## InGa6Sb7 [No. 1], neutral Ga vacancy (site 4 of 6), cell size N_atoms = 28
PBEsol results
mean outward displacement of first-shell atoms from the defect site: -0.338 angstrom
maximum atomic displacement in the host lattice: 0.408 angstrom

## TiPt2Al [P4/mmm], neutral Al-on-Ti antisite, under -1% of biaxial strain in the (001) plane, 48-atom cell
PBEsol results
mean outward displacement of first-shell atoms from the defect site: 0.008 angstrom
maximum atomic displacement in the host lattice: 0.053 angstrom

## Cs2BrClF2 [No. 107], neutral Cl vacancy, cell size N_atoms = 30
r2SCAN results
mean outward displacement of first-shell atoms from the defect site: -0.030 angstrom
maximum atomic displacement in the host lattice: 0.091 angstrom

## Ti4Rh3 [No. 148], neutral antisite Ti on the Rh sublattice, cell size N_atoms = 28
r2SCAN results
mean outward displacement of first-shell atoms from the defect site: 0.016 angstrom
maximum atomic displacement in the host lattice: 0.067 angstrom

## Ca2RhPdSn4 [No. 38], neutral antisite Rh on the Sn sublattice (next to 5 Ca, 2 Pd, 1 Rh and 4 Sn), cell size N_atoms = 32
r2SCAN results
mean outward displacement of first-shell atoms from the defect site: -0.089 angstrom
maximum atomic displacement in the host lattice: 0.282 angstrom

## Na3TeH [No. 221], neutral Te vacancy, cell size N_atoms = 40
r2SCAN results
mean outward displacement of first-shell atoms from the defect site: -0.001 angstrom
maximum atomic displacement in the host lattice: 0.002 angstrom

## Cs3CdCl5 [No. 140], neutral Cs vacancy (10-fold site), cell size N_atoms = 36
r2SCAN results
mean outward displacement of first-shell atoms from the defect site: 0.254 angstrom
maximum atomic displacement in the host lattice: 0.423 angstrom

## Ni9Al2Ge [No. 123], neutral antisite Al on the Ni sublattice (site 2 of 4), cell size N_atoms = 48
r2SCAN results
mean outward displacement of first-shell atoms from the defect site: 0.028 angstrom
maximum atomic displacement in the host lattice: 0.131 angstrom

## Al2SSe2 [No. 44], neutral S vacancy, cell size N_atoms = 45
HSE06 results
mean outward displacement of first-shell atoms from the defect site: -0.332 angstrom
maximum atomic displacement in the host lattice: 0.445 angstrom

## SrIrZnGa [No. 160], neutral Ir vacancy, cell size N_atoms = 32
r2SCAN results
mean outward displacement of first-shell atoms from the defect site: -0.016 angstrom
maximum atomic displacement in the host lattice: 0.204 angstrom

## Rh5PtAl6 [No. 65], neutral Al vacancy (next to 6 Al, 1 Pt and 7 Rh), cell size N_atoms = 36
r2SCAN results
mean outward displacement of first-shell atoms from the defect site: -0.012 angstrom
maximum atomic displacement in the host lattice: 0.081 angstrom

## Si7C5Ge2 [No. 44], neutral Si vacancy (site 3 of 4), cell size N_atoms = 28
r2SCAN results
mean outward displacement of first-shell atoms from the defect site: 0.029 angstrom
maximum atomic displacement in the host lattice: 1.891 angstrom

## ZnGaSnSb3 [Imm2], neutral Sb-on-Sn antisite, 30-atom cell
r2SCAN results
mean outward displacement of first-shell atoms from the defect site: 0.062 angstrom
maximum atomic displacement in the host lattice: 0.070 angstrom

## Hf3Nb3TiC7 [No. 8], neutral Nb vacancy (site 2 of 3), cell size N_atoms = 42
r2SCAN results
mean outward displacement of first-shell atoms from the defect site: 0.078 angstrom
maximum atomic displacement in the host lattice: 0.098 angstrom

## ScCuB [No. 63], neutral Cu vacancy, cell size N_atoms = 30
r2SCAN results
mean outward displacement of first-shell atoms from the defect site: 0.013 angstrom
maximum atomic displacement in the host lattice: 0.106 angstrom

## Mg3Ga [No. 166], neutral Ga vacancy (site 2 of 2), cell size N_atoms = 32
r2SCAN results
mean outward displacement of first-shell atoms from the defect site: 0.007 angstrom
maximum atomic displacement in the host lattice: 0.090 angstrom